| crystal | space group | system | functional | volume [Å³/atom] |
|---|---|---|---|---|
| AgCuIn2Te4 | I-4 | - | PBE0 | 32.3 |
| Ba2LaTaO6 | C2/m | -2% (001) biaxial strain | vdW-DF2 | 17.0 |
| full-Heusler TaFe2Al | - | at a pressure of 16 GPa | r2SCAN | 11.9 |
| BaTaN2 | R-3m | - | PBEsol | 14.1 |
| ordered In0.5Ga0.5Te | P3m1 | -2.4% (0001) biaxial strain | HSE06+D3(BJ) | 30.1 |
| Na3TaS2Se2 | Fmm2 | - | PET-OMAD-S (machine-learned potential) | 24.0 |
| HfNb2N | P4/nmm | - | r²SCAN+D3(BJ) | 14.9 |
| VCrB4 | Pmmm | - | r²SCAN+rVV10 | 7.8 |